DFT results

Within RPBE ΔSCF on r2SCAN+rVV10 geometries, a surface Co atom (bonded to 9 Co, and to N of the adsorbate; 0.2 Å above the adsorbate-free surface's top heavy atom) beside intact adsorbed BuNH2 on bare Co(0001) (coverage 1.19 per nm²) (remark: its lab check passed, but had no case like this; about the mean of a spin-split line) is found to have a Co 2p3/2 binding energy shift relative to the substrate peak of -0.11 eV.